formula; symmetry; case; functional; remark; formation energy per atom [eV atom⁻¹]; measured
BaSr3In4As2P2; I4mm, no. 107; 1/1 superlattice; GGA-PBEsol; -; -0.7; -
In3Ga3P4As2; C222; 1 + 1 superlattice; MACE-MPA-0 (machine-learned potential); -; -0.3; -
Ni3Si; Pm-3m; -; LAK; -; -0.3; formation enthalpy -149 kJ/mol (298 K)
hexagonal niobium diboride; -; -; RPA@r²SCAN; -; -0.7; formation enthalpy -59 kcal/mol (298 K)
ZrTa3Al2; Fmm2; -; GGA-PBEsol; -; -0.2; -
HfTi6In; P-6m2, no. 187; -; WC; doubtful: it includes the strain energy of another functional's geometry; 0.0; -
Rb2InGaAs2H2; P3m1, no. 156; 3/3 superlattice; PET-OMAD-S (machine-learned potential); -; -0.3; -
VRu3; Pm-3m, no. 221; -; r²SCAN; -; -0.1; -
SrCaRh2O2; Pmmm, no. 47; 2/2 superlattice; optB88-vdW; doubtful: it includes the strain energy of another functional's geometry; -1.5; -
NbCoGe; Pnma, no. 62; -; MACE-MPA-0 (machine-learned potential); -; -0.5; -
K2Ga2O2TeS; Pmm2, no. 25; 1/1 superlattice; PBEsol+D3(BJ); -; -1.1; -
AlB2-type LuB2; P6/mmm; -; SevenNet-0 (machine-learned potential); -; -0.7; -
MoWPt2Pd2; Pmm2; 2 + 2 superlattice; GGA-PBEsol; -; -0.3; -
Nb2Ni3; P4/nmm, no. 129; -; MACE-MPA-0 (machine-learned potential); -; -0.2; -
RhSn2; Cmce; -; optPBE-vdW; doubtful: it includes the strain energy of another functional's geometry; -0.3; -
Sr2FeCuO4; Amm2, no. 38; 1/1 superlattice; WC; doubtful: it includes the strain energy of another functional's geometry; -2.0; -